[DFT (r2SCAN)] PbSnSTe [Pmm2], -1% biaxial strain in the (001) plane: E_strained − E_unstrained = 1.700 meV per atom, average in-plane stress (tensile positive) = -0.870 GPa
[HSE03] CuAu-I ordered InGaAs2 [P-4m2], +1% uniaxial strain along [110] (remark: doubtful: it includes the strain energy of another functional's geometry): E_strained − E_unstrained = -0.384 meV per atom
[MACE-MPA-0 (machine-learned potential)] ScMn2BiO6 [No. 146], -2.4% biaxial strain in the (0001) plane: E_strained − E_unstrained = 12.09 meV per atom, average in-plane stress (tensile positive) = -6.654 GPa
[SevenNet-0 (machine-learned potential)] MoReSe4, sheet, +2% biaxial strain in its plane: E_strained − E_unstrained = 7.619 meV per atom, mean in-plane stress (σxx + σyy)/2 (negative in compression) = 1.819 N/m
[DFT-PBEsol] GeSSe, sheet, +0.8% biaxial strain in its plane: E_strained − E_unstrained = 0.620 meV per atom
[rev-vdW-DF2] WMoO6 [Amm2], +1.5% biaxial strain in the (001) plane: E_strained − E_unstrained = 7.413 meV per atom, average in-plane stress (tensile positive) = 6.406 GPa
[MACE-MPA-0 (machine-learned potential)] TaZrC2 [No. 25], -1% biaxial strain in the (010) plane: E_strained − E_unstrained = 3.588 meV per atom, average in-plane stress (tensile positive) = -4.639 GPa
[PBE+D3(BJ)] ZnMgO2 [No. 166], -1.5% biaxial strain in the (0001) plane: E_strained − E_unstrained = 5.490 meV per atom, average in-plane stress (tensile positive) = -5.575 GPa
[GFN1-xTB (tight binding)] Ge7Sn [No. 156], -3% biaxial strain in the (0001) plane: E_strained − E_unstrained = 17.62 meV per atom, average in-plane stress (tensile positive) = -3.808 GPa
[PET-OMat-S (machine-learned potential)] Nb2Ti5N7 [No. 12], +2.25% biaxial strain in the (010) plane: E_strained − E_unstrained = 15.22 meV per atom, average in-plane stress (tensile positive) = 10.41 GPa
[r2SCAN+D3(BJ)] GaIn3Se3S [No. 156], +2% biaxial strain in the (0001) plane, other dimensions held: E_strained − E_unstrained = 6.727 meV per atom, average in-plane stress (tensile positive) = 1.873 GPa
[MACE-MPA-0 (machine-learned potential)] Zr2BiKO6 [No. 12], +1.5% biaxial strain in the (010) plane, other dimensions held: E_strained − E_unstrained = 5.643 meV per atom, average in-plane stress (tensile positive) = 3.088 GPa
[DFT-PBEsol] cubic gallium mononitride, +3% biaxial strain in the (001) plane: E_strained − E_unstrained = 15.34 meV per atom, average in-plane stress (tensile positive) = 6.962 GPa
[PET-MAD-S 1.6 (machine-learned potential)] In3NAsSb [No. 156], -0.8% biaxial strain in the (0001) plane: E_strained − E_unstrained = 1.079 meV per atom, average in-plane stress (tensile positive) = -0.831 GPa
[PET-OMAD-S (machine-learned potential)] In2BSb3 [No. 164], +1% biaxial strain in the (11-20) plane: E_strained − E_unstrained = 1.079 meV per atom, average in-plane stress (tensile positive) = 0.737 GPa
[rev-vdW-DF2] AlB2N3 [Cm], +1.2% shear strain between [010] and [100]: E_strained − E_unstrained = 0.219 meV per atom, τ_shear = 0.669 GPa
[SevenNet-l3i5 (machine-learned potential)] WSnO5 [No. 6], +1.6% biaxial strain in the (001) plane: E_strained − E_unstrained = 7.249 meV per atom, average in-plane stress (tensile positive) = 5.011 GPa
[rigid-ion Morse (force field)] BaSr2Ti3O9 [P-3m1], -1% biaxial strain in the (0001) plane: E_strained − E_unstrained = 2.988 meV per atom, average in-plane stress (tensile positive) = -3.951 GPa
[DFT-PBEsol] HgZnSe2 [P3m1], +1% biaxial strain in the (0001) plane: E_strained − E_unstrained = 1.340 meV per atom, average in-plane stress (tensile positive) = 0.895 GPa
[DFT (r2SCAN)] Ti3WSi2Ge2 [No. 6], -1.2% biaxial strain in the (001) plane: E_strained − E_unstrained = 3.340 meV per atom, average in-plane stress (tensile positive) = -2.785 GPa
[PET-OMat-S (machine-learned potential)] Ni3Co3Fe2 [No. 69], -4.5% uniaxial strain along [010]: E_strained − E_unstrained = 7.289 meV per atom, uniaxial tensile stress (negative in compression) = -4.378 GPa
[SevenNet-l3i5 (machine-learned potential)] NbRu2IrO8 [Cmm2], +2% uniaxial strain along [001], other dimensions held: E_strained − E_unstrained = 5.358 meV per atom, uniaxial tensile stress (negative in compression) = 7.652 GPa
[MACE-MPA-0+D3(BJ) (machine-learned potential)] NbTaTl2O6 [No. 123], +3% uniaxial strain along [110]: E_strained − E_unstrained = 8.058 meV per atom, uniaxial tensile stress (negative in compression) = 6.390 GPa
[PET-OMAD-S (machine-learned potential)] Pb2SeTe [No. 123], +1.5% uniaxial strain along [110], other dimensions held: E_strained − E_unstrained = 2.462 meV per atom, uniaxial tensile stress (negative in compression) = 1.640 GPa